Q: What does rVV10 give for Au2CS3 (P21/m)?
A: The enthalpy of formation is 0.08 eV atom⁻¹.

Task: estimate the PBEsol result for LaY3Sc4Sb4 (I4mm).
Answer: enthalpy of formation -0.92 eV atom⁻¹

Q: What does optB88-vdW give for ZnAlCl4 (P-1) (remark: doubtful: it includes the strain energy of another functional's geometry)?
A: The enthalpy of formation is -1.52 eV atom⁻¹.

Task: estimate the PBEsol result for Zr4PdPt3Ge4 (P-43m).
Answer: enthalpy of formation -0.98 eV atom⁻¹

Q: What does PET-MAD-S 1.6+D3(BJ) (machine-learned potential) give for Al2SeS (R3m)?
A: The enthalpy of formation is -0.92 eV atom⁻¹.

Task: estimate the r2SCAN+D3(BJ) result for CaAgPO4 (I-4).
Answer: enthalpy of formation -2.31 eV atom⁻¹

Q: What does r²SCAN give for AuSn (P21/m)?
A: The enthalpy of formation is -0.10 eV atom⁻¹.
Measurements on AuSn (hexagonal, P63/mmc) find a formation enthalpy of -30.5 kJ/mol (298 K).

Task: estimate the PET-MAD-S 1.6 (machine-learned potential) result for A15 Mo3Pt (Pm-3n).
Answer: enthalpy of formation -0.11 eV atom⁻¹

Task: estimate the optB88-vdW result for BaPtAlSn2 (Imm2).
Answer: enthalpy of formation -0.65 eV atom⁻¹

Task: estimate the r2SCAN+SOC result for Li4Rh4PbSi3 (I4mm).
Answer: enthalpy of formation -0.59 eV atom⁻¹

Task: estimate the HSE06 result for ZrTaVSi6 (P2) (remark: doubtful: it includes the strain energy of another functional's geometry).
Answer: enthalpy of formation -0.50 eV atom⁻¹

Q: What does optB88-vdW give for TaW2MoP4 (Pmm2)?
A: The enthalpy of formation is -0.56 eV atom⁻¹.

Task: estimate the r²SCAN result for Ni3AuIn8 (Pm-3m).
Answer: enthalpy of formation -0.22 eV atom⁻¹

Task: estimate the PBEsol result for WNi2Al (P63/mmc).
Answer: enthalpy of formation -0.18 eV atom⁻¹

Task: estimate the PBEsol result for Cu2ZnBr4 (I-42m).
Answer: enthalpy of formation -0.62 eV atom⁻¹

Q: What does r²SCAN give for CaFe2O4-type strontium scandate?
A: The enthalpy of formation is -3.66 eV atom⁻¹.

Task: estimate the SevenNet-l3i5 (machine-learned potential) result for LiNbO3 (lithium metaniobate) (P4mm).
Answer: enthalpy of formation -2.42 eV atom⁻¹
Experimentally, LiNbO3 (hexagonal, R3c) has a formation enthalpy of -2.8299 eV/atom (298 K).

Q: What does PBEsol give for Mo3Bi (Pm-3n)?
A: The enthalpy of formation is 0.47 eV atom⁻¹.

Q: What does HSE06 give for SrZnSi (P63/mmc)?
A: The enthalpy of formation is -0.45 eV atom⁻¹.

Q: What does r²SCAN give for CsZnP (P63/mmc)?
A: The enthalpy of formation is -0.54 eV atom⁻¹.

Q: What does r²SCAN give for Zn5SSe3Te (R3m)?
A: The enthalpy of formation is -0.79 eV atom⁻¹.

Task: estimate the PBEsol result for Be2Hg4Te5Se (Cm).
Answer: enthalpy of formation -0.23 eV atom⁻¹

Q: What does PBEsol give for Al4GaN5 (R-3m)?
A: The enthalpy of formation is -1.11 eV atom⁻¹.

Q: What does PBEsol give for CsKH4N2 (Pm)?
A: The enthalpy of formation is -0.38 eV atom⁻¹.